Relaxed structures from a DFT study of interstitial O near the interface of amorphous HfO2 on amorphous SiO2

They can include metastable forms and reference structures, such as a clean host or a free molecule. Learned potentials proposed many of the starting structures, and made any amorphous part.

A periodic cell (Hf40O151Si35, charge -2), relaxed in r2SCAN:
226
Lattice="11 0 0 0 11 0 0 0 24.3671" pbc="T T T"
O 7.026 3.707 0.045
Si 7.964 2.374 0.172
Hf 8.113 7.394 0.221
Hf 3.371 10.787 0.2
O 1.284 3.217 0.511
O 0.928 8.682 0.773
O 6.99 1.278 0.915
Hf 4.389 7.603 0.919
O 9.303 2.787 1.025
Hf 10.652 4.592 1.125
O 1.684 0.29 1.247
O 8.766 5.749 1.335
O 6.306 8.041 1.26
Hf 7.283 10.1 1.543
Hf 10.836 10.47 1.491
O 9.066 8.685 1.559
O 3.98 0.957 1.83
O 3.563 9.323 1.829
O 9 0.197 1.976
Hf 2.225 2.136 2.091
O 0.739 5.842 2.15
O 3.438 6.746 2.441
O 4.115 3.396 2.528
Hf 5.631 1.995 2.704
O 0.147 1.402 2.815
O 7.357 3.049 2.906
O 5.806 10.861 2.913
Hf 7.877 5.021 3.038
Hf 9.233 1.965 3.066
Hf 1.552 7.68 3.094
O 0.197 9.316 3.138
O 9.798 4.165 3.152
O 1.456 3.483 3.388
O 5.942 5.543 3.408
O 7.57 9.294 3.394
Hf 3.676 10.473 3.478
Hf 4 5.144 3.656
Hf 9.382 8.398 3.703
O 2.544 1.072 3.922
O 8.197 6.741 4.079
O 10.926 7.1 4.16
O 8.159 0.73 4.347
Hf 0.326 5.083 4.346
O 2.744 8.79 4.377
O 2.203 6.007 4.57
O 5.418 1.731 4.666
Hf 6.622 10.292 4.853
Hf 1.117 2.082 4.976
O 9.975 2.422 5.117
O 4.615 10.273 5.201
O 3.885 3.915 5.306
O 7.506 4.515 5.351
O 6.141 8.355 5.397
O 0.254 0.271 5.529
O 4.591 6.343 5.513
Hf 6.664 6.42 5.482
O 9.147 9.231 5.553
O 1.295 3.923 5.824
O 10.118 5.242 5.901
Hf 9.207 0.527 6.047
Hf 4.146 8.42 6.105
Hf 4.442 2.246 6.355
Hf 8.976 3.783 6.452
Hf 2.74 5.204 6.54
O 2.375 1.607 6.628
O 7.319 10.763 6.704
O 7.89 6.955 7.094
Hf 1.025 10.328 7.075
O 8.395 1.938 7.183
O 0.414 8.338 7.186
O 3.057 7.097 7.322
O 2.894 9.773 7.262
O 4.882 0.6 7.514
Hf 9.336 8.421 7.474
O 5.896 2.922 7.624
O 9.993 10.477 7.663
O 3.396 3.711 7.927
O 1.208 5.584 7.944
O 5.096 8.69 7.911
O 0.051 3.067 8.06
Hf 6.775 1.019 8.244
O 5.724 5.761 8.256
O 8.834 4.381 8.399
Hf 1.838 2.285 8.546
O 1.004 0.439 8.726
Hf 1.595 7.49 8.698
Hf 7.684 6.006 8.953
O 8.427 9.294 9.022
Hf 4.047 10.388 8.956
Hf 10.802 4.711 9.146
O 9.715 6.746 9.102
Hf 5.074 4.02 9.272
Hf 4.845 7.399 9.415
O 3.391 1.351 9.518
O 3.103 8.548 9.604
O 6.025 10.502 9.551
O 8.402 1.099 9.657
O 0.333 8.947 9.673
Hf 10.086 10.683 9.78
O 3.679 5.841 9.942
O 6.844 7.445 10.011
O 5.947 2.216 10.105
O 6.901 4.554 10.198
O 1.384 3.6 10.292
O 0.982 6.257 10.388
Hf 7.993 2.859 10.607
O 9.817 3.763 10.846
Hf 7.254 9.351 10.757
Hf 10.412 7.67 10.991
O 10.773 0.996 11.064
O 3.961 3.704 11.066
O 5.101 8.453 11.264
O 9.334 9.383 11.28
O 3.852 10.672 11.308
Hf 4.218 1.721 11.415
Hf 2.519 5.126 11.44
O 8.936 6.54 11.819
Hf 0.245 2.67 11.853
O 7.169 10.845 12.068
Si 4.207 9.397 12.222
O 2.339 1.91 12.334
O 7.887 2.352 12.459
O 0.521 7.523 12.602
O 7.256 8.184 12.906
Si 6.969 1.115 13.015
O 5.427 1.61 12.969
O 0.963 4.39 13.019
O 3.421 5.934 13.037
O 2.919 8.764 12.989
Si 8.363 7.013 13.229
O 5.192 9.763 13.492
Si 1.8 1.448 13.817
O 0.281 1.955 13.758
O 1.895 10.878 14.037
O 7.662 5.839 14.095
Si 0.086 7.486 14.138
Si 6.191 8.652 14.083
O 9.477 7.714 14.19
Si 2.259 9.362 14.348
O 9.614 4.178 14.366
Si 4.303 6.066 14.368
O 5.363 7.305 14.374
O 7.479 0.809 14.529
Si 0.221 4.537 14.491
O 5.033 4.625 14.606
O 2.764 2.153 14.897
O 0.42 6.096 14.868
O 0.922 8.642 14.882
Si 8.347 4.821 15.154
O 7.1 9.289 15.274
O 3.32 9.283 15.568
Si 7.682 10.767 15.715
O 7.2 3.83 15.758
O 3.518 6.339 15.788
O 0.672 3.807 15.867
Si 5.583 3.906 15.952
O 4.962 2.433 16.226
O 9.216 10.823 16.276
Si 3.418 1.983 16.356
O 8.953 5.643 16.413
O 3.202 0.502 16.923
O 0.342 1.348 16.861
O 6.808 0.214 16.999
Si 3.371 9.92 17.039
Si 0.921 2.865 17.14
O 5.027 4.765 17.234
Si 4.29 6.222 17.213
O 2.526 2.879 17.376
O 5.549 7.226 17.409
Si 10.033 0.582 17.459
O 4.793 9.693 17.709
Si 8.983 5.723 18.013
O 2.352 9.15 18.03
O 9.167 1.735 18.232
Si 6.176 10.322 18.165
O 3.236 6.61 18.382
O 0.214 3.353 18.52
O 10.331 6.454 18.511
O 7.783 6.566 18.598
O 7.073 9.031 18.557
O 10.429 10.533 18.631
O 8.775 4.262 18.653
Si 6.524 7.51 18.668
Si 9.712 3.031 19.054
Si 2.639 7.956 19.098
O 5.979 0.239 19.462
O 1.262 7.597 19.792
Si 10.724 7.192 19.894
O 5.839 7.17 20.089
Si 9.908 10.154 20.125
O 9.871 8.541 20.198
O 3.636 8.484 20.276
O 8.434 10.751 20.398
Si 7.025 0.493 20.655
O 9.655 2.845 20.67
O 7.196 2.086 20.762
O 10.527 6.158 21.123
Si 4.698 7.609 21.146
O 10.898 10.808 21.229
Si 8.333 2.85 21.623
O 3.891 6.325 21.708
O 7.818 4.335 21.981
O 6.364 10.939 22.004
O 5.448 8.493 22.293
O 0.973 1.816 22.591
O 5.235 4.296 22.61
Si 0.416 0.273 22.691
O 2.623 4.093 22.731
Si 10.685 6.557 22.693
O 1.04 7.501 22.737
Si 3.88 5.158 22.862
O 8.499 2.03 23.022
Si 6.201 9.732 23.039
O 1.709 10.228 23.034
Si 6.715 4.687 23.14
O 9.461 7.451 23.176
Si 2.021 2.751 23.447
O 10.801 5.262 23.646
O 6.825 6.209 23.578
Si 1.62 8.645 23.686
O 7.575 9.367 23.811
O 3.192 1.727 23.888
O 3.232 8.594 23.858
O 10.437 10.973 23.907
O 3.953 5.913 24.276
O 5.321 10.279 24.29

A periodic cell (Hf40O151Si35, charge -2), relaxed in r2SCAN:
226
Lattice="11 0 0 0 11 0 0 0 24.3671" pbc="T T T"
O 7.074 3.685 0.084
Si 8.025 2.343 0.172
Hf 8.131 7.356 0.178
Hf 3.378 10.766 0.166
O 1.346 3.22 0.512
O 0.851 8.738 0.562
O 7.037 1.211 0.84
Hf 4.398 7.615 0.908
O 9.369 2.762 1.02
Hf 10.686 4.574 1.099
O 1.695 0.293 1.169
O 8.833 5.697 1.258
O 6.326 8.006 1.27
Hf 10.877 10.428 1.385
O 9.086 8.677 1.461
Hf 7.317 10.066 1.5
O 4.009 0.888 1.806
O 3.493 9.276 1.842
O 9.05 0.157 1.95
Hf 2.261 2.095 2.084
O 0.699 5.854 2.224
O 3.461 6.711 2.434
O 4.139 3.332 2.474
Hf 5.666 1.938 2.64
O 0.222 1.379 2.815
O 7.425 2.916 2.832
Hf 7.897 4.894 2.936
O 5.868 10.816 2.887
O 0.272 9.201 3.006
Hf 9.31 1.88 3.086
O 9.842 4.117 3.145
Hf 1.661 7.642 3.201
O 5.952 5.436 3.309
O 1.542 3.473 3.388
O 7.653 9.266 3.36
Hf 9.432 8.335 3.532
Hf 3.744 10.443 3.48
Hf 3.992 5.064 3.628
O 2.589 1.02 3.899
O 8.275 6.666 3.916
Hf 0.377 5.048 4.299
O 8.283 0.628 4.386
O 10.986 7.125 4.357
O 2.796 8.775 4.421
O 5.461 1.716 4.596
O 2.231 5.984 4.556
Hf 6.706 10.222 4.849
Hf 1.185 2.038 4.999
O 10.07 2.375 5.106
O 7.605 4.407 5.11
O 4.71 10.23 5.179
O 3.87 3.872 5.277
Hf 6.652 6.34 5.271
O 6.183 8.28 5.299
O 4.61 6.271 5.464
O 9.336 9.018 5.457
O 0.35 0.202 5.577
O 1.254 3.93 5.809
O 10.116 5.366 5.896
Hf 9.306 0.381 6.125
Hf 4.206 8.363 6.123
Hf 4.526 2.223 6.303
Hf 8.98 3.693 6.34
O 2.503 1.659 6.566
Hf 2.75 5.163 6.597
Hf 9.867 7.331 6.57
O 7.421 10.632 6.713
O 7.833 6.587 6.845
O 8.437 1.881 7.125
O 0.713 8.11 7.103
O 2.994 9.795 7.147
Hf 1.044 10.088 7.064
O 3.174 7.013 7.398
O 4.997 0.583 7.462
O 6.018 2.881 7.546
O 10.047 10.391 7.745
O 3.478 3.708 7.906
O 5.173 8.676 7.859
O 1.195 5.505 7.993
O 0.104 2.859 8.053
Hf 6.877 0.935 8.227
O 8.979 4.4 8.158
O 5.686 5.735 8.441
Hf 1.902 2.199 8.488
O 9.565 7.322 8.502
O 1.264 0.261 8.682
Hf 7.872 6.04 8.891
Hf 1.745 7.355 8.923
Hf 4.049 10.411 8.872
Hf 5.25 3.895 9.188
Hf 10.798 4.527 9.237
Hf 4.921 7.409 9.381
O 3.508 1.371 9.48
O 6.1 10.388 9.537
O 8.468 0.937 9.65
O 3.209 8.668 9.559
O 0.458 8.794 9.747
Hf 10.321 10.545 9.746
O 6.943 7.561 9.889
O 7.076 4.371 10.035
O 3.393 6.154 10.002
O 6.013 2.072 10.071
O 9.407 5.674 10.204
O 1.469 3.484 10.277
O 0.892 6.143 10.463
Hf 8 2.677 10.666
O 9.9 3.257 10.733
O 9.053 9.235 10.687
O 4.075 3.77 10.935
Hf 10.188 7.424 10.854
Hf 7.072 9.367 10.975
O 0.074 0.705 11.102
O 3.915 10.683 11.286
Hf 4.243 1.748 11.381
Hf 2.507 5.071 11.408
O 5.125 8.401 11.354
Hf 0.362 2.468 11.824
O 8.864 6.781 12.246
Si 4.173 9.399 12.217
O 7.189 10.929 12.172
O 2.442 1.949 12.371
O 0.254 7.88 12.503
O 7.849 2.407 12.576
O 0.866 4.325 12.906
O 5.378 1.675 12.985
O 3.353 5.872 13.042
O 2.91 8.726 12.981
Si 6.912 1.196 13.121
O 7.193 8.39 13.182
O 5.091 9.851 13.519
Si 8.337 7.291 13.62
O 0.337 1.836 13.744
Si 1.887 1.46 13.85
Si 0.017 7.683 14.064
O 2.102 10.906 14.057
O 9.498 4.23 14.254
Si 0.109 4.612 14.34
Si 6.005 8.755 14.257
Si 4.208 6.068 14.378
O 5.204 7.367 14.405
Si 2.341 9.366 14.365
O 7.668 6.124 14.534
O 9.479 8.048 14.491
O 5.014 4.673 14.64
O 0.301 6.187 14.601
O 7.313 0.879 14.654
O 2.772 2.266 14.914
O 1.005 8.664 14.885
Si 8.355 4.837 15.239
O 6.834 9.41 15.502
O 3.385 9.298 15.614
O 0.618 3.902 15.719
O 7.159 3.873 15.81
O 3.369 6.307 15.772
Si 7.538 10.865 15.857
Si 5.544 3.978 16.007
O 4.885 2.527 16.346
O 9.101 10.917 16.319
Si 3.332 2.073 16.406
O 9.208 5.321 16.524
O 0.207 1.492 16.837
O 3.04 0.571 16.9
Si 0.792 3.019 17.047
Si 3.313 10 17.063
O 6.768 0.374 17.182
Si 4.13 6.27 17.204
O 5.008 4.896 17.258
O 2.389 2.985 17.364
O 5.245 7.431 17.419
Si 9.924 0.715 17.471
O 4.693 9.919 17.825
Si 8.911 5.758 18.031
O 2.307 9.164 18.014
O 7.587 6.627 18.083
O 9.071 1.886 18.244
Si 6.102 10.436 18.293
O 0.06 3.572 18.398
O 3.04 6.56 18.368
Si 6.402 7.568 18.542
O 10.154 6.63 18.553
O 6.959 9.09 18.588
O 10.333 10.654 18.631
O 8.644 4.434 18.919
Si 9.632 3.172 19.07
Si 2.567 7.959 19.075
O 5.909 0.289 19.628
O 1.184 7.7 19.8
Si 10.65 7.293 19.927
O 5.884 7.104 20.009
Si 9.865 10.255 20.134
O 3.648 8.418 20.209
O 9.82 8.646 20.267
O 8.393 10.827 20.457
O 9.693 2.876 20.675
Si 7.001 0.575 20.764
O 7.197 2.166 20.823
O 10.495 6.188 21.101
Si 4.746 7.576 21.067
O 10.905 10.916 21.178
Si 8.387 2.893 21.644
O 3.974 6.297 21.683
O 7.884 4.371 22.044
O 6.373 0.033 22.136
O 5.486 8.527 22.172
Si 0.458 0.327 22.636
O 1.026 1.863 22.567
O 5.271 4.256 22.649
O 1.099 7.484 22.627
O 2.672 4.101 22.724
Si 10.74 6.546 22.668
Si 3.931 5.156 22.856
O 1.75 10.26 22.913
O 8.57 2.046 23.02
Si 6.206 9.713 23.026
Si 6.743 4.663 23.177
O 9.511 7.417 23.18
Si 2.081 2.76 23.443
Si 1.639 8.672 23.547
O 10.904 5.261 23.63
O 6.798 6.195 23.591
O 10.471 0.028 23.845
O 3.241 8.609 23.817
O 7.583 9.314 23.769
O 3.244 1.716 23.869
O 3.972 5.933 24.259
O 5.323 10.159 24.322

A periodic cell (Hf40O151Si35, charge -2), relaxed in r2SCAN:
226
Lattice="11 0 0 0 11 0 0 0 24.3671" pbc="T T T"
O 7.064 3.679 0.039
Si 8.007 2.344 0.149
Hf 3.414 10.74 0.147
Hf 8.177 7.354 0.223
O 1.354 3.147 0.5
O 0.959 8.627 0.717
O 7.02 1.246 0.872
Hf 4.459 7.579 0.887
O 9.356 2.746 0.988
Hf 10.704 4.538 1.084
O 1.737 0.215 1.196
O 8.833 5.699 1.312
O 6.382 8.008 1.276
Hf 10.871 10.41 1.45
O 9.138 8.658 1.544
Hf 7.346 10.055 1.522
O 4 0.923 1.795
O 3.609 9.268 1.788
O 9.035 0.173 1.948
Hf 2.218 2.044 2.106
O 0.811 5.756 2.118
O 3.516 6.702 2.405
O 4.171 3.356 2.52
Hf 5.691 1.954 2.609
O 0.196 1.318 2.711
O 5.87 10.824 2.837
O 7.424 2.999 2.857
Hf 9.325 1.927 3.046
Hf 7.935 4.968 3.012
O 9.857 4.1 3.122
Hf 1.639 7.596 3.062
O 0.293 9.254 3.094
O 1.504 3.394 3.443
O 5.992 5.535 3.376
O 7.697 9.311 3.418
Hf 3.704 10.418 3.437
Hf 4.051 5.09 3.632
Hf 9.504 8.357 3.696
O 2.585 1.016 3.921
O 8.271 6.714 4.019
O 0 7.022 4.134
Hf 0.376 5.012 4.345
O 2.818 8.731 4.324
O 8.277 0.701 4.37
O 2.27 5.967 4.52
O 5.609 1.689 4.598
Hf 6.678 10.325 4.781
Hf 1.307 2.096 5.101
O 10.098 2.347 5.124
O 4.685 10.28 5.121
O 3.991 3.929 5.318
O 7.492 4.489 5.29
O 6.162 8.362 5.252
Hf 6.692 6.446 5.362
O 9.543 9.202 5.539
O 4.633 6.342 5.555
O 0.47 0.286 5.695
O 10.083 5.073 5.824
O 1.385 3.964 5.87
Hf 9.409 0.457 6.005
Hf 4.199 8.426 6.063
Hf 4.729 2.292 6.292
Hf 8.889 3.675 6.415
O 2.701 1.786 6.614
Hf 2.821 5.267 6.569
O 7.643 10.335 6.624
O 7.787 7.024 7.04
O 3.014 9.888 6.974
O 8.361 1.748 7.119
Hf 1.099 10.151 7.171
O 5.233 0.607 7.438
O 3.038 7.172 7.368
O 0.351 8.273 7.383
Hf 9.215 8.524 7.497
O 5.964 3.152 7.583
O 5.128 8.766 7.848
O 10.113 10.553 7.847
O 1.178 5.598 7.936
O 3.395 3.919 8.031
O 0.13 2.9 8.061
Hf 7.095 0.374 8.281
O 8.867 4.487 8.269
Hf 2.02 2.36 8.514
O 5.508 5.837 8.486
O 1.696 0.324 8.676
Hf 3.904 10.611 8.765
Hf 7.574 6.066 8.92
Hf 1.609 7.409 8.895
Hf 10.797 4.595 9.048
O 8.163 9.608 9.012
O 9.432 7.024 9.082
Hf 5.143 3.902 9.249
Hf 4.736 7.569 9.398
O 3.042 8.859 9.443
O 3.692 1.658 9.478
O 8.437 1.097 9.731
O 5.84 10.496 9.683
O 0.298 8.929 9.854
O 6.753 7.531 9.994
Hf 10.01 10.602 9.953
O 6.983 4.559 10.128
O 3.178 6.375 10.085
O 5.978 2.291 10.341
O 1.404 3.603 10.273
O 0.647 6.134 10.37
Hf 7.943 2.834 10.647
O 9.812 3.711 10.757
Hf 7.061 9.372 10.897
O 10.938 0.957 10.97
Hf 10.256 7.577 11.01
O 3.946 3.93 11.059
O 4.974 8.543 11.312
O 9.153 9.312 11.29
O 3.768 10.868 11.432
Hf 4.234 1.868 11.504
Hf 2.417 5.199 11.493
Hf 0.244 2.685 11.793
O 8.773 6.5 11.874
O 7.105 10.909 12.152
Si 4.097 9.53 12.251
O 2.322 2.045 12.371
O 7.939 2.374 12.525
O 0.445 7.458 12.588
O 0.846 4.426 12.991
O 7.129 8.205 12.954
O 2.814 8.836 12.976
Si 6.954 1.198 13.093
O 5.43 1.746 13.07
O 3.297 5.956 13.133
Si 8.239 7.027 13.277
O 5.094 9.824 13.542
O 0.214 1.986 13.707
Si 1.74 1.505 13.815
O 1.8 10.932 14.025
Si 0.004 7.487 14.123
Si 6.07 8.696 14.138
O 7.549 5.884 14.185
O 9.395 7.741 14.172
Si 2.149 9.414 14.337
O 9.519 4.21 14.367
Si 4.207 6.092 14.438
O 5.243 7.354 14.434
Si 0.126 4.557 14.475
O 7.454 0.859 14.599
O 4.966 4.661 14.66
O 0.811 8.678 14.841
O 2.7 2.164 14.923
O 0.332 6.112 14.88
Si 8.271 4.837 15.191
O 7.016 9.329 15.304
O 3.192 9.318 15.571
O 0.607 3.806 15.829
O 7.137 3.835 15.794
Si 7.645 10.785 15.754
O 3.448 6.346 15.874
Si 5.521 3.914 15.989
O 4.908 2.435 16.243
O 9.192 10.8 16.279
Si 3.363 1.994 16.378
O 8.914 5.64 16.439
O 0.306 1.356 16.841
O 3.149 0.521 16.968
Si 3.324 9.936 17.043
O 6.812 0.242 17.06
Si 0.869 2.881 17.112
O 4.975 4.749 17.29
Si 4.257 6.213 17.276
Si 10.008 0.579 17.449
O 2.468 2.911 17.374
O 5.535 7.202 17.431
O 4.783 9.699 17.627
Si 8.97 5.722 18.036
O 2.354 9.161 18.075
O 9.135 1.735 18.211
Si 6.136 10.322 18.177
O 0.163 3.375 18.488
O 10.338 6.438 18.506
O 3.229 6.614 18.46
O 7.799 6.599 18.628
O 7.028 9.032 18.574
O 10.418 10.535 18.619
O 8.73 4.266 18.679
Si 6.512 7.502 18.683
Si 9.675 3.027 19.038
Si 2.634 7.971 19.147
O 5.917 0.209 19.494
O 1.243 7.625 19.819
Si 10.712 7.188 19.889
O 5.827 7.142 20.095
Si 9.889 10.143 20.108
O 9.841 8.529 20.179
O 3.639 8.491 20.323
O 8.413 10.745 20.369
O 9.648 2.81 20.648
Si 7.002 0.473 20.654
O 7.176 2.067 20.761
O 10.525 6.137 21.103
Si 4.703 7.586 21.164
O 10.886 10.786 21.209
Si 8.333 2.822 21.606
O 3.897 6.296 21.707
O 7.842 4.312 21.976
O 6.38 10.908 22.017
O 5.492 8.445 22.305
O 1 1.776 22.572
O 5.269 4.277 22.604
Si 0.441 0.233 22.663
O 2.661 4.049 22.722
Si 10.733 6.51 22.672
O 1.098 7.435 22.7
Si 3.905 5.125 22.856
O 8.519 1.996 22.996
Si 6.249 9.687 23.04
O 1.73 10.177 22.98
Si 6.746 4.665 23.139
O 9.524 7.411 23.183
Si 2.075 2.689 23.421
O 10.851 5.202 23.606
O 6.862 6.184 23.589
Si 1.662 8.597 23.64
O 3.255 1.646 23.784
O 3.276 8.561 23.816
O 7.633 9.325 23.794
O 10.468 10.938 23.883
O 3.989 5.883 24.266
O 5.375 10.209 24.305

A periodic cell (Hf40O151Si35), relaxed in r2SCAN:
226
Lattice="11 0 0 0 11 0 0 0 24.3671" pbc="T T T"
O 7.059 3.726 0.064
Hf 8.039 7.384 0.125
Si 8.016 2.408 0.178
Hf 3.293 10.773 0.269
O 0.796 8.7 0.479
O 1.206 3.318 0.571
O 7.053 1.28 0.907
Hf 4.325 7.607 0.944
O 9.331 2.853 1.067
Hf 10.625 4.686 1.173
O 6.241 8.021 1.21
O 1.578 0.291 1.287
Hf 10.803 10.313 1.259
O 9.069 8.748 1.367
O 8.725 5.861 1.453
Hf 7.301 10.133 1.464
O 3.979 0.895 1.887
O 3.42 9.299 1.915
O 9.088 0.193 1.951
Hf 2.242 2.159 2.078
O 0.62 5.971 2.329
O 4.185 3.369 2.474
O 3.424 6.724 2.519
Hf 5.674 1.967 2.688
O 7.402 3.014 2.94
O 5.867 10.819 2.916
O 0.248 1.657 2.969
O 0.22 9.142 2.953
Hf 9.289 1.952 3.068
O 9.832 4.19 3.229
Hf 7.873 4.984 3.152
O 7.574 9.152 3.248
Hf 1.647 7.684 3.29
O 1.7 3.646 3.412
Hf 9.364 8.268 3.395
Hf 3.738 10.503 3.529
O 5.928 5.445 3.58
Hf 3.914 5.031 3.662
O 2.562 1.059 3.936
O 8.205 0.641 4.314
O 8.298 6.672 4.261
Hf 0.346 5.101 4.392
O 10.913 7.188 4.484
O 2.726 8.852 4.54
O 5.347 1.721 4.617
O 2.179 6.048 4.66
Hf 6.725 10.082 4.819
Hf 1.126 2.073 4.963
O 9.989 2.384 5.166
O 9.25 9.165 5.228
O 4.746 10.18 5.21
O 3.87 3.896 5.348
O 7.646 4.402 5.368
O 6.193 8.171 5.416
O 0.274 0.217 5.591
Hf 6.552 6.202 5.604
O 4.498 6.298 5.579
O 1.25 3.93 5.83
Hf 9.208 0.42 5.99
O 10.154 5.385 6.095
Hf 4.181 8.368 6.141
Hf 4.458 2.202 6.345
Hf 9.761 7.479 6.361
O 2.415 1.623 6.601
Hf 9.079 3.684 6.561
Hf 2.762 5.183 6.615
O 7.338 10.698 6.649
O 7.986 6.652 7.047
Hf 0.999 10.113 7.047
O 0.585 8.11 7.097
O 8.435 1.846 7.163
O 2.891 9.772 7.309
O 4.912 0.573 7.542
O 3.18 7.039 7.475
O 5.939 2.894 7.575
O 9.835 10.118 7.663
O 9.099 8.862 7.835
O 3.41 3.654 7.949
O 5.133 8.713 7.894
O 0.027 3.063 7.99
O 1.268 5.526 8.044
Hf 6.804 0.973 8.207
O 5.776 5.727 8.154
O 0.753 0.441 8.514
Hf 1.817 2.225 8.486
O 8.789 4.196 8.509
Hf 1.671 7.426 8.811
Hf 7.772 5.989 8.958
Hf 4.095 10.326 8.963
Hf 5.113 3.991 9.241
Hf 10.831 4.615 9.235
O 9.773 6.444 9.28
Hf 4.899 7.338 9.34
O 3.257 1.198 9.505
O 8.476 1.035 9.623
O 3.19 8.509 9.644
O 6.14 10.419 9.561
O 0.417 8.914 9.658
O 6.934 7.551 9.836
Hf 10.146 10.698 9.75
O 3.761 5.784 9.946
O 5.966 2.152 10.024
O 6.881 4.57 10.213
O 1.398 3.51 10.267
Hf 7.996 2.859 10.543
O 1.06 6.242 10.509
O 9.086 9.246 10.774
O 9.855 3.638 10.884
Hf 10.394 7.615 10.927
O 3.989 3.612 10.999
Hf 7.072 9.32 10.984
O 10.928 0.835 11.074
O 5.126 8.308 11.295
O 3.938 10.567 11.268
Hf 4.199 1.646 11.383
Hf 2.581 5.042 11.447
Hf 0.292 2.57 11.873
O 8.974 6.58 11.948
Si 4.194 9.283 12.214
O 7.279 10.861 12.159
O 2.379 1.852 12.337
O 7.861 2.387 12.41
O 0.365 7.869 12.593
O 5.416 1.579 12.912
Si 6.975 1.17 13.04
O 1.009 4.31 12.956
O 3.467 5.877 13.009
O 7.263 8.187 12.999
O 2.93 8.672 13.012
Si 8.394 7.035 13.36
O 5.205 9.72 13.437
O 0.316 1.861 13.75
Si 1.85 1.397 13.837
O 1.985 10.829 14.018
Si 0.064 7.591 14.141
O 7.699 5.855 14.213
Si 6.16 8.645 14.162
O 9.633 4.136 14.261
O 9.46 7.787 14.333
Si 0.23 4.543 14.408
Si 4.312 6.017 14.371
O 5.349 7.284 14.414
Si 2.32 9.319 14.384
O 7.417 0.895 14.571
O 5.064 4.591 14.601
O 0.428 6.119 14.655
O 2.788 2.156 14.889
O 0.99 8.622 14.962
Si 8.401 4.733 15.156
O 7.039 9.359 15.32
O 3.417 9.278 15.572
O 3.46 6.268 15.748
Si 7.647 10.838 15.747
O 7.22 3.777 15.753
O 0.707 3.856 15.789
Si 5.602 3.891 15.967
O 9.197 10.902 16.243
O 4.941 2.438 16.276
Si 3.39 1.989 16.378
O 9.144 5.408 16.422
O 0.301 1.428 16.842
O 3.091 0.5 16.898
Si 3.364 9.93 17.049
O 6.82 0.276 17.057
Si 0.892 2.941 17.1
O 5.077 4.815 17.214
Si 4.204 6.196 17.195
Si 10.001 0.651 17.443
O 2.493 2.916 17.364
O 5.311 7.355 17.432
O 4.759 9.837 17.78
Si 8.927 5.707 17.984
O 2.353 9.074 17.973
O 9.15 1.803 18.24
O 7.605 6.542 18.197
Si 6.176 10.376 18.211
O 0.155 3.48 18.447
O 3.104 6.478 18.351
O 10.182 6.553 18.52
O 7.029 9.038 18.549
Si 6.438 7.527 18.583
O 10.371 10.563 18.586
O 8.706 4.333 18.796
Si 2.595 7.873 19.044
Si 9.695 3.1 19.061
O 6.003 0.274 19.519
O 1.212 7.579 19.752
Si 10.668 7.225 19.895
O 5.895 7.13 20.061
Si 9.914 10.207 20.103
O 3.632 8.383 20.197
O 9.882 8.601 20.248
O 8.449 10.781 20.46
Si 7.045 0.534 20.704
O 9.71 2.866 20.679
O 7.234 2.122 20.798
O 10.463 6.163 21.109
Si 4.724 7.577 21.089
O 10.97 10.909 21.121
Si 8.391 2.877 21.629
O 3.948 6.308 21.726
O 7.841 4.349 21.994
O 6.351 0.018 22.056
O 5.411 8.542 22.219
Si 0.464 0.346 22.589
O 1.014 1.889 22.595
O 1.061 7.524 22.558
O 5.221 4.244 22.659
Si 10.68 6.608 22.656
O 2.615 4.132 22.788
Si 3.898 5.161 22.886
O 1.77 10.302 22.933
O 8.575 2.077 23.044
Si 6.121 9.765 23.015
Si 6.712 4.655 23.127
O 9.443 7.488 23.146
Si 1.975 2.831 23.526
O 6.792 6.193 23.518
Si 1.63 8.684 23.491
O 10.815 5.386 23.716
O 10.444 0.016 23.767
O 7.496 9.37 23.787
O 3.208 8.62 23.866
O 3.087 1.822 24.148
O 3.956 5.927 24.305
O 5.248 10.296 24.291
